TaFeCoPt (Pmmm) / r2SCAN / bulk modulus B0: 240 GPa
PdRh2Te6 (C2/m) / r2SCAN+rVV10 / plasma energy ħω_p: 3.07 eV / root mean square (RMS) electron velocity on the Fermi surface: 4.89 ×10⁵ m/s / ρλ: 27.5 ×10⁻¹⁶ Ω m² / lowest free-carrier plasma energy: 2.53 eV / plasma frequency along the direction where it is highest: 3.47 eV / product of resistivity and electron mean free path along the most favourable axis: 22.0 ×10⁻¹⁶ Ω m²
TlZrTaO6 (P4_2nm) / r2SCAN / density-of-states mass of conduction electrons: 0.85 m₀ / Nc at 300 K: 2e+19 cm⁻³ / spacing of the two lowest CBs: 0.64 eV / valence-band hole effective mass: 2.2 m₀ / valence-band density-of-states effective mass: 2.1 m₀ / valence band effective density of states Nv at 300 K: 7.5e+19 cm⁻³
C5H14Cl4N3Sb (P-1) / r2SCAN+rVV10 / stiffness coefficient c11: 20.6 GPa / stiffness coefficient c12: 9.1 GPa / stiffness coefficient c13: 11.3 GPa / stiffness coefficient c22: 17.5 GPa / stiffness coefficient c23: 8.2 GPa / stiffness coefficient c33: 18.2 GPa
TlMnVF6 (C2) / r2SCAN+U / average atomic basin volume of thallium from Bader analysis: 32.1 Å^3 / average atomic basin volume of manganese from Bader analysis: 10.4 Å^3 / average atomic basin volume of vanadium from Bader analysis: 7.9 Å^3 / average atomic basin volume of fluorine from Bader analysis: 16.2 Å^3
Y4CoGa3 (Pmm2) / r2SCAN / stiffness coefficient c44: 42.2 GPa / stiffness coefficient c55: 35.8 GPa / stiffness coefficient c66: 64.9 GPa
TmPdGa (Pnma) / r2SCAN / real dielectric function ε1(633 nm): -6.3 / imaginary part of the dielectric function at 633 nm: 15
BaSrSiO4 (P2_12_12_1) / r2SCAN / stiffness coefficient c11: 145 GPa / stiffness coefficient c12: 47.0 GPa / stiffness coefficient c13: 51.4 GPa / stiffness coefficient c22: 190 GPa / stiffness coefficient c23: 49.8 GPa / stiffness coefficient c33: 158 GPa
Ti6In2CO (Fm-3m) / r2SCAN / size of the O NMR quadrupolar coupling CQ: 1.23 MHz / highest pure quadrupole resonance frequency of oxygen: 0.370 MHz
Na2BiInBr6 (R3) / r2SCAN+SOC / hole-band spin splitting: 17 meV / valence-band spin-splitting coefficient α: 0.24 eV Å / spin splitting ΔCB: 92 meV / coefficient α of the linear-in-k spin splitting in the conduction band: 0.62 eV Å
NpSb2O6 (C2/m) / r2SCAN+rVV10 / formation energy: -2.2 eV per atom
Yb2Pd2Cd (P4/mbm) / r2SCAN / average atomic basin volume of ytterbium from Bader analysis: 16.4 Å^3 / average atomic basin volume of palladium from Bader analysis: 25.0 Å^3 / average atomic basin volume of cadmium from Bader analysis: 25.7 Å^3
C12H8Cl2N2 (P21/c) / r2SCAN+rVV10 shifted to the HSE06 gap / n (E ∥ b, λ = 589 nm): 1.64 / 589 nm refractive index for polarization 30° off the c-axis: 1.92 / principal refractive index at 589 nm (14° from a): 2.44
C15H10Br2N2O2 (P-1) / r2SCAN+rVV10 / me* at 19° from [101]: 8.1 m₀ / me* at 9° from [10−1]: 15 m₀
LaPaN2Te (I4mm) / HSE06 / calculated band gap: 2.0 eV
ScRhSi (Pnma) / r2SCAN / real dielectric function ε1(633 nm): 6.8 / imaginary part of the dielectric function at 633 nm: 17
InGaSe3 (Cmc21) / r2SCAN+rVV10 shifted to the HSE06 gap / refractive index along the a axis at 589 nm: 3.18 / n (E ∥ b, λ = 589 nm): 3.10 / refractive index nc at 589 nm: 3.18
copper(II) hexafluorotitanate (C2/c) / HSE06 / highest Cu on-site moment magnitude within atom-centered spheres: 0.85 μB
NaEuAg2In4 (Amm2) / r2SCAN / Vzz(Na): 0.37 ×10²¹ V/m² / EFG asymmetry (Na): 0.48 / size of the Na NMR quadrupolar coupling CQ: 0.928 MHz / highest pure quadrupole resonance frequency of sodium: 0.481 MHz / Vzz(Eu): 7.12 ×10²¹ V/m² / EFG asymmetry (Eu): 0.14
Rb2Cd2TeO6 (C2/m) / r2SCAN / E_hull: 0.0 meV per atom / cohesion energy: 3.54 eV per atom / ρ: 5.59 g/cm³ / formation energy with SOC: -1.450 eV per atom
C14H18Br2I2N2 (P-1) / r2SCAN+rVV10 / band-gap shift per unit pressure: -8.4 meV/GPa / calculated dE_g/d ln V: 0.07 eV / calculated hydrostatic deformation potential of the lowest direct gap (dE/d ln V): 0.12 eV / B: 8.7 GPa
LiIr3O8 (P2_1/c) / HSE06 / calculated band gap: 0.0 eV
CaLa12Ni6 (Im-3) / r2SCAN / B: 32.1 GPa
Sc3PtIn2 (Cmmm) / r2SCAN / intensity reflection coefficient at 450 nm: 48 % / intensity reflection coefficient at 550 nm: 50 % / intensity reflection coefficient at 633 nm: 51 % / intensity reflection coefficient at 650 nm: 51 %